With r2SCAN+rVV10, we obtain for the MgPbSe₂(100) surface in C2/m (16.2 Å film) a valence band maximum below the vacuum level of 4.53 eV. Calculations on a (001) film of TlCO2H (about 9 Å thick, with Se for the outermost O) with GGA-PBEsol yield a valence band maximum below the vacuum level of 5.60 eV. With GGA-PBEsol, we obtain for the (001) surface of CaSnS2 in P4/nmm (11.4 Å film) a valence band maximum below the vacuum level of 4.14 eV. Calculations on a 2D form of Sn₂S₂SeTe in Pm (1 layer) with r2SCAN+D3(BJ) (remark: doubtful) yield a valence band maximum below the vacuum level of 5.84 eV. Calculations on the BaSn₅Te₆(010) surface in C2/m (13.6 Å film) with OFR2 yield a valence band maximum below the vacuum level of 4.81 eV. Calculations on a 2D form of Ga₂SeS in Pm (1 layer) with PBEsol+D3(BJ) yield a valence band maximum below the vacuum level of 5.98 eV. Calculations on the (11-20) surface of AgAlSe2 in R-3m (7.4 Å film) with SCAN yield a valence band maximum below the vacuum level of 6.16 eV. With DFT-LDA, we obtain for a (100) surface slab of HgZnS₂ (about 10 Å thick (on the ordered crystal's own axes), with Se for the outermost S) a valence band maximum below the vacuum level of 5.84 eV. Calculations on the (100) surface of ScAlO3 perovskite in Pnma (10.4 Å film) with r2SCAN+D3(BJ) yield a valence band maximum below the vacuum level of 6.76 eV. With optB88-vdW, we obtain for the Na₂Li₂PbSb₂(0001) surface in R-3m (8.4 Å film) a valence band maximum below the vacuum level of 2.86 eV. Calculations on the double perovskite Ba₂YOsO₆(110) surface (11.8 Å film) with HSE (remark: not the ground state) yield a valence band maximum below the vacuum level of 4.17 eV. Calculations on the (010) surface of GaAlBAs3 in Cm (9.4 Å film) with GGA-PBEsol yield a valence band maximum below the vacuum level of 5.08 eV.